{"formula": "CsCl-type MgRh", "xc": "r²SCAN", "one-dimensional r.m.s. amplitude of vibration of magnesium atoms at 0 K [Å]": 0.053, "one-dimensional r.m.s. amplitude of vibration of rhodium atoms at 0 K [Å]": 0.038}
{"formula": "ZnSiAsP", "sg": "I212121", "xc": "r²SCAN", "one-dimensional r.m.s. amplitude of vibration of zinc atoms at 0 K [Å]": 0.046, "one-dimensional r.m.s. amplitude of vibration of silicon atoms at 0 K [Å]": 0.047, "one-dimensional r.m.s. amplitude of vibration of arsenic atoms at 0 K [Å]": 0.039, "one-dimensional r.m.s. amplitude of vibration of phosphorus atoms at 0 K [Å]": 0.047}
{"formula": "B1 hafnium nitride", "xc": "r²SCAN", "one-dimensional r.m.s. amplitude of vibration of hafnium atoms at 0 K [Å]": 0.028, "one-dimensional r.m.s. amplitude of vibration of nitrogen atoms at 0 K [Å]": 0.051}
{"formula": "GdTi2O5", "sg": "Pbam", "xc": "r²SCAN+U", "one-dimensional r.m.s. amplitude of vibration of gadolinium atoms at 0 K [Å]": 0.032, "one-dimensional r.m.s. amplitude of vibration of titanium atoms at 0 K [Å]": 0.038, "one-dimensional r.m.s. amplitude of vibration of oxygen atoms at 0 K [Å]": 0.057}
{"formula": "Nd(OH)2Cl", "sg": "P21/m", "xc": "r²SCAN", "one-dimensional r.m.s. amplitude of vibration of neodymium atoms at 0 K [Å]": 0.034, "one-dimensional r.m.s. amplitude of vibration of oxygen atoms at 0 K [Å]": 0.060, "one-dimensional r.m.s. amplitude of vibration of hydrogen atoms at 0 K [Å]": 0.144, "one-dimensional r.m.s. amplitude of vibration of chlorine atoms at 0 K [Å]": 0.058}
{"formula": "tetragonal Hf2Pt2InBi", "sg": "I-42d", "xc": "r²SCAN", "one-dimensional r.m.s. amplitude of vibration of hafnium atoms at 0 K [Å]": 0.029, "one-dimensional r.m.s. amplitude of vibration of platinum atoms at 0 K [Å]": 0.029, "one-dimensional r.m.s. amplitude of vibration of indium atoms at 0 K [Å]": 0.034, "one-dimensional r.m.s. amplitude of vibration of bismuth atoms at 0 K [Å]": 0.029}
{"formula": "tetragonal Sr4GeTe5", "sg": "I4", "xc": "r²SCAN+rVV10", "one-dimensional r.m.s. amplitude of vibration of strontium atoms at 0 K [Å]": 0.046, "one-dimensional r.m.s. amplitude of vibration of germanium atoms at 0 K [Å]": 0.061, "one-dimensional r.m.s. amplitude of vibration of tellurium atoms at 0 K [Å]": 0.042}
{"formula": "monoclinic CaScAlSiO6", "sg": "C2", "xc": "r²SCAN", "one-dimensional r.m.s. amplitude of vibration of calcium atoms at 0 K [Å]": 0.049, "one-dimensional r.m.s. amplitude of vibration of scandium atoms at 0 K [Å]": 0.040, "one-dimensional r.m.s. amplitude of vibration of aluminum atoms at 0 K [Å]": 0.043, "one-dimensional r.m.s. amplitude of vibration of silicon atoms at 0 K [Å]": 0.040, "one-dimensional r.m.s. amplitude of vibration of oxygen atoms at 0 K [Å]": 0.055}
{"formula": "rhombohedral RbNbF6 (rubidium hexafluoroniobate)", "sg": "R-3", "xc": "r²SCAN", "one-dimensional r.m.s. amplitude of vibration of rubidium atoms at 0 K [Å]": 0.057, "one-dimensional r.m.s. amplitude of vibration of niobium atoms at 0 K [Å]": 0.045, "one-dimensional r.m.s. amplitude of vibration of fluorine atoms at 0 K [Å]": 0.079}
{"formula": "orthorhombic Sr3InP3", "sg": "Pnma", "xc": "r²SCAN+rVV10", "one-dimensional r.m.s. amplitude of vibration of strontium atoms at 0 K [Å]": 0.044, "one-dimensional r.m.s. amplitude of vibration of indium atoms at 0 K [Å]": 0.039, "one-dimensional r.m.s. amplitude of vibration of phosphorus atoms at 0 K [Å]": 0.053}
{"formula": "monoclinic Na2Zn(OH)4 (sodium tetrahydroxozincate)", "sg": "P2_1/c", "xc": "r²SCAN", "one-dimensional r.m.s. amplitude of vibration of sodium atoms at 0 K [Å]": 0.068, "one-dimensional r.m.s. amplitude of vibration of zinc atoms at 0 K [Å]": 0.048, "one-dimensional r.m.s. amplitude of vibration of oxygen atoms at 0 K [Å]": 0.070, "one-dimensional r.m.s. amplitude of vibration of hydrogen atoms at 0 K [Å]": 0.141}
{"formula": "rhombohedral Ag2Ta4O11", "sg": "R-3c", "xc": "r²SCAN", "one-dimensional r.m.s. amplitude of vibration of silver atoms at 0 K [Å]": 0.051, "one-dimensional r.m.s. amplitude of vibration of tantalum atoms at 0 K [Å]": 0.029, "one-dimensional r.m.s. amplitude of vibration of oxygen atoms at 0 K [Å]": 0.057}
{"formula": "monoclinic K3Co2F7", "sg": "C2", "xc": "r²SCAN+U", "one-dimensional r.m.s. amplitude of vibration of potassium atoms at 0 K [Å]": 0.060, "one-dimensional r.m.s. amplitude of vibration of cobalt atoms at 0 K [Å]": 0.040, "one-dimensional r.m.s. amplitude of vibration of fluorine atoms at 0 K [Å]": 0.070}
{"formula": "triclinic BiMnO(AsO4)", "sg": "P-1", "xc": "r²SCAN+U", "one-dimensional r.m.s. amplitude of vibration of bismuth atoms at 0 K [Å]": 0.032, "one-dimensional r.m.s. amplitude of vibration of manganese atoms at 0 K [Å]": 0.045, "one-dimensional r.m.s. amplitude of vibration of arsenic atoms at 0 K [Å]": 0.036, "one-dimensional r.m.s. amplitude of vibration of oxygen atoms at 0 K [Å]": 0.060}
{"formula": "hexagonal CaPt5", "sg": "P6/mmm", "xc": "r²SCAN", "one-dimensional r.m.s. amplitude of vibration of calcium atoms at 0 K [Å]": 0.060, "one-dimensional r.m.s. amplitude of vibration of platinum atoms at 0 K [Å]": 0.031}
{"formula": "CaCr2Al20", "sg": "Fd-3m", "xc": "r²SCAN", "one-dimensional r.m.s. amplitude of vibration of calcium atoms at 0 K [Å]": 0.049, "one-dimensional r.m.s. amplitude of vibration of chromium atoms at 0 K [Å]": 0.040, "one-dimensional r.m.s. amplitude of vibration of aluminum atoms at 0 K [Å]": 0.055}
{"formula": "Bi2(SO4)(TeO3)2", "sg": "C2/c", "xc": "r²SCAN", "one-dimensional r.m.s. amplitude of vibration of bismuth atoms at 0 K [Å]": 0.035, "one-dimensional r.m.s. amplitude of vibration of tellurium atoms at 0 K [Å]": 0.036, "one-dimensional r.m.s. amplitude of vibration of sulfur atoms at 0 K [Å]": 0.046, "one-dimensional r.m.s. amplitude of vibration of oxygen atoms at 0 K [Å]": 0.068}
{"formula": "rhombohedral Bi2MgSe4", "sg": "R-3m", "xc": "r²SCAN+rVV10", "one-dimensional r.m.s. amplitude of vibration of bismuth atoms at 0 K [Å]": 0.037, "one-dimensional r.m.s. amplitude of vibration of magnesium atoms at 0 K [Å]": 0.063, "one-dimensional r.m.s. amplitude of vibration of selenium atoms at 0 K [Å]": 0.045}
{"formula": "double perovskite Cs2NaTbCl6", "xc": "r²SCAN+rVV10", "one-dimensional r.m.s. amplitude of vibration of cesium atoms at 0 K [Å]": 0.054, "one-dimensional r.m.s. amplitude of vibration of sodium atoms at 0 K [Å]": 0.067, "one-dimensional r.m.s. amplitude of vibration of terbium atoms at 0 K [Å]": 0.037, "one-dimensional r.m.s. amplitude of vibration of chlorine atoms at 0 K [Å]": 0.072}
{"formula": "trigonal La6Cu6O17", "sg": "P312", "xc": "r²SCAN", "one-dimensional r.m.s. amplitude of vibration of lanthanum atoms at 0 K [Å]": 0.033, "one-dimensional r.m.s. amplitude of vibration of copper atoms at 0 K [Å]": 0.038, "one-dimensional r.m.s. amplitude of vibration of oxygen atoms at 0 K [Å]": 0.061}
{"formula": "fluorite-type PtIn2", "xc": "r²SCAN", "one-dimensional r.m.s. amplitude of vibration of platinum atoms at 0 K [Å]": 0.033, "one-dimensional r.m.s. amplitude of vibration of indium atoms at 0 K [Å]": 0.038}
{"formula": "tetragonal CuHg2BSe4", "sg": "I-4", "xc": "r²SCAN", "one-dimensional r.m.s. amplitude of vibration of copper atoms at 0 K [Å]": 0.054, "one-dimensional r.m.s. amplitude of vibration of mercury atoms at 0 K [Å]": 0.046, "one-dimensional r.m.s. amplitude of vibration of boron atoms at 0 K [Å]": 0.061, "one-dimensional r.m.s. amplitude of vibration of selenium atoms at 0 K [Å]": 0.042}
{"formula": "tetragonal Ba2Ca2SbAsO", "sg": "I4mm", "xc": "r²SCAN+rVV10", "one-dimensional r.m.s. amplitude of vibration of barium atoms at 0 K [Å]": 0.041, "one-dimensional r.m.s. amplitude of vibration of calcium atoms at 0 K [Å]": 0.051, "one-dimensional r.m.s. amplitude of vibration of antimony atoms at 0 K [Å]": 0.039, "one-dimensional r.m.s. amplitude of vibration of arsenic atoms at 0 K [Å]": 0.045, "one-dimensional r.m.s. amplitude of vibration of oxygen atoms at 0 K [Å]": 0.063}
{"formula": "rhombohedral La2FeAlO6", "sg": "R-3", "xc": "r²SCAN+U", "one-dimensional r.m.s. amplitude of vibration of lanthanum atoms at 0 K [Å]": 0.033, "one-dimensional r.m.s. amplitude of vibration of iron atoms at 0 K [Å]": 0.036, "one-dimensional r.m.s. amplitude of vibration of aluminum atoms at 0 K [Å]": 0.042, "one-dimensional r.m.s. amplitude of vibration of oxygen atoms at 0 K [Å]": 0.058}
{"formula": "cubic RhPS", "sg": "P2_13", "xc": "r²SCAN", "one-dimensional r.m.s. amplitude of vibration of rhodium atoms at 0 K [Å]": 0.030, "one-dimensional r.m.s. amplitude of vibration of phosphorus atoms at 0 K [Å]": 0.041, "one-dimensional r.m.s. amplitude of vibration of sulfur atoms at 0 K [Å]": 0.041}
{"formula": "Na3SnSi3O9F", "sg": "C2/m", "xc": "r²SCAN", "one-dimensional r.m.s. amplitude of vibration of sodium atoms at 0 K [Å]": 0.068, "one-dimensional r.m.s. amplitude of vibration of tin atoms at 0 K [Å]": 0.031, "one-dimensional r.m.s. amplitude of vibration of silicon atoms at 0 K [Å]": 0.042, "one-dimensional r.m.s. amplitude of vibration of oxygen atoms at 0 K [Å]": 0.059, "one-dimensional r.m.s. amplitude of vibration of fluorine atoms at 0 K [Å]": 0.069}
{"formula": "trigonal BaNiIrO6", "sg": "P312", "xc": "r²SCAN+U", "one-dimensional r.m.s. amplitude of vibration of barium atoms at 0 K [Å]": 0.039, "one-dimensional r.m.s. amplitude of vibration of nickel atoms at 0 K [Å]": 0.035, "one-dimensional r.m.s. amplitude of vibration of iridium atoms at 0 K [Å]": 0.028, "one-dimensional r.m.s. amplitude of vibration of oxygen atoms at 0 K [Å]": 0.057}
{"formula": "NaSmS2", "sg": "R-3m", "xc": "r²SCAN", "one-dimensional r.m.s. amplitude of vibration of sodium atoms at 0 K [Å]": 0.073, "one-dimensional r.m.s. amplitude of vibration of samarium atoms at 0 K [Å]": 0.036, "one-dimensional r.m.s. amplitude of vibration of sulfur atoms at 0 K [Å]": 0.052}
{"formula": "monoclinic Ta3SBr7", "sg": "Cm", "xc": "r²SCAN+rVV10", "one-dimensional r.m.s. amplitude of vibration of tantalum atoms at 0 K [Å]": 0.030, "one-dimensional r.m.s. amplitude of vibration of sulfur atoms at 0 K [Å]": 0.046, "one-dimensional r.m.s. amplitude of vibration of bromine atoms at 0 K [Å]": 0.043}
{"formula": "tetragonal GaPSe4", "sg": "I-4", "xc": "r²SCAN+rVV10", "one-dimensional r.m.s. amplitude of vibration of gallium atoms at 0 K [Å]": 0.045, "one-dimensional r.m.s. amplitude of vibration of phosphorus atoms at 0 K [Å]": 0.047, "one-dimensional r.m.s. amplitude of vibration of selenium atoms at 0 K [Å]": 0.047}
{"formula": "SrCuSbOSe2", "sg": "P21/m", "xc": "r²SCAN", "one-dimensional r.m.s. amplitude of vibration of strontium atoms at 0 K [Å]": 0.044, "one-dimensional r.m.s. amplitude of vibration of copper atoms at 0 K [Å]": 0.056, "one-dimensional r.m.s. amplitude of vibration of antimony atoms at 0 K [Å]": 0.042, "one-dimensional r.m.s. amplitude of vibration of oxygen atoms at 0 K [Å]": 0.059, "one-dimensional r.m.s. amplitude of vibration of selenium atoms at 0 K [Å]": 0.045}
{"formula": "SrCuSbSe3", "sg": "P21/m", "xc": "r²SCAN+rVV10", "one-dimensional r.m.s. amplitude of vibration of strontium atoms at 0 K [Å]": 0.046, "one-dimensional r.m.s. amplitude of vibration of copper atoms at 0 K [Å]": 0.056, "one-dimensional r.m.s. amplitude of vibration of antimony atoms at 0 K [Å]": 0.044, "one-dimensional r.m.s. amplitude of vibration of selenium atoms at 0 K [Å]": 0.045}